- Mo at the Σ9 (114)[1-10] symmetric tilt grain boundary in bcc W, substituting for W 1.4 Å from the boundary plane, one solute atom per 0.85 nm²: r2SCAN meta-GGA (remark: this method missed its lab check) segregation energy ΔE_seg from a bulk W substitutional site (negative if bound) -0.08 eV
- scandium digermanide (ScGe2) (Cmcm): LAK (remark: not checked against measurements) Sharvin conductance per unit area through the (001) plane 0.697 ×10¹⁵ S/m², Sharvin conductance per unit area through the (100) plane 0.595 ×10¹⁵ S/m², Sharvin conductance per unit area through the (010) plane 0.440 ×10¹⁵ S/m², Sharvin conductance per unit area through the (110) plane 0.588 ×10¹⁵ S/m², Sharvin conductance per unit area through the (101) plane 0.625 ×10¹⁵ S/m², Sharvin conductance per unit area through the (011) plane 0.693 ×10¹⁵ S/m²
- IrAl (Pm-3m), cleavage fracture on (110) planes, cleavage across an interplanar gap of 2.12 Å, exposing Ir and Al atoms on each side: r2SCAN meta-GGA rigid-body separation energy E_sep at a crack opening of 1.4 Å 3.431 J/m^2, rigid-body separation energy E_sep at a crack opening of 1.9 Å 3.979 J/m^2, rigid-body separation energy E_sep at a crack opening of 2.6 Å 4.276 J/m^2, rigid-body separation energy E_sep at a crack opening of 3.6 Å 4.399 J/m^2, unrelaxed cleavage energy at full separation 4.432 J/m^2
- gaseous PdOF⁺, triplet, cation of: fluorooxopalladium: PBE0-D3(BJ)//ωB97X-D3(BJ) (remark: the singlet is spin-contaminated, so the true gap is probably about twice this) relative electronic energy of the singlet (triplet = 0) 0.41 eV